added Ag atom in a-Na₂Si₂O₅, charge state q = -1, lowest-energy site per supercell, averaged over supercells; r2SCAN (remark: a learned potential made the glass); Bader charge of Ag -0.57 e; net spin moment 0 μB
cubic tungsten mononitride in Pm3̄m, Ag incorporated on the W sublattice; r2SCAN; Bader charge of Ag 0.40 e; magnetic moment of Ag 0.0 μB; relaxation volume 3.5 Å³; shortest Ag-N distance 2.18 Å
Cu in Fm-3m, Ag migration by the vacancy mechanism, on Cu's site, paired with a vacancy of Cu; r2SCAN; Bader charge of Ag (at the transition state) -0.14 e; magnetic moment of Ag (at the transition state) 0.0 μB; relaxation volume (at the transition state) 3.9 Å³; shortest Ag-Cu distance (at the transition state) 2.54 Å
one Ag atom on free-standing monolayer 1T-ZrS2 with one S vacancy in the upper face, where it lands from below; r2SCAN+rVV10; Bader charge of Ag 0.53 e; shortest Ag-S distance 2.53 Å
single Ag atom on freestanding 1H-MoSe₂ monolayer with an Se divacancy formed by removing the top and bottom Se atoms of one column, adsorbed state, relaxed; r2SCAN+rVV10; Bader charge of Ag 0.12 e; Hirshfeld moment of Ag 0.02 μB; net spin moment 1 μB; shortest Ag-Mo distance 2.79 Å
single Ag atom on free-standing ML 1T-HfS₂ with a top-bottom S vacancy pair at the shortest possible separation, adsorbed state, relaxed; r2SCAN+rVV10; Bader charge of Ag -0.45 e; Hirshfeld moment of Ag 0.02 μB; net spin moment 1 μB; shortest Ag-Hf distance 2.87 Å
Rh in Fm-3m, Ag on Rh's site; r2SCAN; Bader charge of Ag 0.06 e; magnetic moment of Ag 0.0 μB; relaxation volume 3.2 Å³; shortest Ag-Rh distance 2.73 Å
one silver atom on an unsupported 1H-phase TaS₂ monolayer with one sulfur vacancy on the upper side, as-landed position, atom supplied from below; rev-vdW-DF2; Bader charge of Ag 0.46 e; Hirshfeld moment of Ag 0.00 μB; net spin moment 0 μB; shortest Ag-S distance 2.54 Å; shortest Ag-Ta distance 2.98 Å
one Ag atom on free-standing monolayer h-BN with a single N vacancy, where it lands from above; r2SCAN+rVV10; Bader charge of Ag -0.13 e; Hirshfeld moment of Ag 0.00 μB; net spin moment 0 μB; shortest Ag-B distance 2.13 Å